With hybrid DFT (HSE06), we obtain for a Hg$_\text{C}$ center in diamond (carbon) (charge -1, spin 1/2, about C3v symmetry, nucleus: C with 4 C at 1.54 to 1.57 Å, 4.7 Å from the atom with the most spin, mean of 3 alike) a ¹³C hyperfine tensor eigenvalue with the smallest absolute value of 7.05 MHz, a ¹³C hyperfine tensor eigenvalue with the second-largest absolute value of 7.19 MHz, an A(¹³C) principal value (largest in magnitude) of 9.02 MHz and a core spin-polarisation contribution to the ¹³C Fermi contact term of -0.37 MHz.
With RPBE//rev-vdW-DF2, we obtain for the reaction Co(acac)2(g) + 2 SiHCl3(g) + 3 H2(g) → CoSi2(s) + 2 CH3CCC(CH3)O(g) + 6 HCl(g) + 2 H2O(g) (acac: acetylacetonate) (remark: this method missed its lab check, putting depositions too far uphill) an E$_{elec}$(products) − E$_{elec}$(reactants) of 5.74 eV, a ΔG$_{rxn}$ (200 °C, each gas at 1 bar) of 2.26 eV, a ΔG$_{rxn}$ (300 °C, each gas at 1 bar) of 1.54 eV and a ΔG$_{rxn}$ (400 °C, each gas at 1 bar) of 0.83 eV.
Calculations on one impact of a neutral 25 eV Ar atom on α-cristobalite SiO$_2$(101) bearing 4.9 single silanols per nm² plus 4.9 added HCl per nm² (incident along the normal, aimed at a point 0.1 Å from the highest Si atom, on a line that passes 1.42 Å from Cl 2.3 Å above the top and 0.07 Å from H 0.8 Å above the top, slab at 0 K, at the moment of the greatest force on the projectile) with r2SCAN molecular dynamics (remark: one trajectory, not a mean) yield a F$_{net}$ on the projectile of 17.1 eV/Å, a d(projectile–nearest Cl) of 1.96 Å and a projectile position along the inward surface normal, with the highest host atom as zero of -3.28 Å.
With harmonic transition-state theory on RPBE//rev-vdW-DF2, we obtain for the reaction MoH2Cp2* → MoH2(Cp)* + (Cp)* on Si-terminated tetragonal MoSi2(112) precovered with 19.4 Mo per nm² (1.65 nm² cell) (remark: an adsorbate's ring lies on the surface, and has nearly left its metal; an adsorbed state may be short-lived; the surface itself rearranges; may be too fast, as any rise to the separated fragments isn't counted; DFT didn't follow the whole path) a log10 of the forward rate constant in s⁻¹ at 200 °C of 5.3, a log10 of the forward rate constant in s⁻¹ at 300 °C of 6.4 and a log10 of the forward rate constant in s⁻¹ at 400 °C of 7.2.
With r2SCAN with HSE06 band edges, we obtain for Ge on Si's site in α-Si3N4 (space group P31c) (on the 6c site with 4 N neighbours at a mean 1.74 Å, in the growth that favours it most, with chemical potentials relative to the elements of 0 eV for Ge and -1.6 eV for Si) (remark: an unsure finite-size correction; not checked against measurements) an E$_f$(q = -3, E$_F$ = E$_{VBM}$) of 17.76 eV and an E$_f$(q = -4, E$_F$ = E$_{VBM}$) of 23.28 eV.
With r2SCAN+rVV10//rev-vdW-DF2, we obtain for the conversion of adsorbed Ni(CO)$_4$ and adsorbed oxygen into adsorbed Ni(CO)$_3$ and adsorbed CO$_2$ on Ni(111) (remark: this method puts whole depositions too far uphill) a ΔE$_{rxn}$ (species adsorbed separately) of 0.09 eV.
With HISS, we obtain for Sc on Ce's site in ceria (CeO2) (space group Fm-3m) (net spin 2 μB at charge +1 and 1 μB at charge 0) (remark: the same atoms are lower as another defect; such values missed their lab check) a vertical luminescence energy for conduction-band electron capture, initial defect charge +1 of 1.53 eV, a vertical optical ionization energy, electron to the conduction band, initial charge state 0 of 4.11 eV, a photon energy of vertical emission on hole capture at charge 0, if radiative of 0.16 eV and a vertical optical ionization energy, hole to the valence band, initial charge state +1 of 2.74 eV.
Calculations on Si on B's site next to a vacancy of N in h-BN (space group P63/mmc) (at the measured lattice, charge -1, spin 1/2, about C2 symmetry, nucleus: B with 3 N at 1.43 to 1.47 Å, 3.02 Å from the atom with the most spin, mean of 2 alike) with hybrid DFT (HSE06) (remark: in a test radical the isotropic part was over 25% off the all-electron value) yield a ¹¹B isotropic HFCC of 2.71 MHz and a dipolar hyperfine coupling T of ¹¹B (A∥ = a$_{iso}$ + 2T) of 0.59 MHz.